Calculated properties

compound & system & theory & remark & log10[k$_{des}$(product) (s⁻¹)] at 250 °C & log₁₀ of the forward reaction rate per surface site (s⁻¹) at 250 °C, back reaction ignored \\
\hline
a-SiO$_2$ with a surface OH coverage of 4.1 per nm² & reaction O-H* + Ru(EtCp)2 → O-Ru(EtCp)* + EtCpH (Ru(EtCp)2 = bis(ethylcyclopentadienyl)ruthenium) at a full inhibitor layer of 1,3-dimethylimidazol-2-ylidene (bound by IMe + H* → C5H9N2*; 0.7 per nm²), supercell area 1.45 nm², p$_{gas}$ = 10 Pa & transition-state theory on r²SCAN+rVV10 & not checked against measurements; one patch of a glass that a learned potential made; the slab has a lower form; with estimated vibrations & 0.6 & -13.7 \\